Simulation summary

r2SCAN gives a dilute Al dopant in Ti3SiN2 (space group P63/mmc) (remark: it replaces Si; with a chemical potential of -0.39 eV for the replaced atom) an E_sol relative to the pure solute element of -0.47 eV.
r2SCAN predicts that Ag2PdO2(011) (space group Immm) (Ag termination above O, from the bulk band edges) has an IP of 5.5 eV.